First-principles data

| Formula | Space group | experimental value | Theory | Calculated band gap [eV] |
|---|---|---|---|---|
| CsK2In3Br6 | C2/m | - | HSE06 | 3.1 |
| Ba2Bi3 | Pnna | Ba2Bi3 (phase not stated): band gap 0 eV (a metal, no gap) | r²SCAN+rVV10 | 0.0 |
| Cs$_3$Ca$_2$PbF$_9$ | P$\bar{3}$m1, #164 | - | HSE06 | 6.7 |
| Ba$_2$Sr$_2$In$_3$ | R$\bar{3}$m, #166 | - | r2SCAN | 0.0 |
| LaCuTeS | P2$_1$/c, #14 | - | HSE06 | 1.1 |
| AgCu$_2$NiCl$_6$ | R$\bar{3}$, #148 | - | HSE06 | 0.0 |
| Li$_7$MnN$_4$ | P4$_2$/nmc, #137 | - | HSE06 | 2.4 |
| CmHI$_2$ | R3m, #160 | - | HSE06 | 3.7 |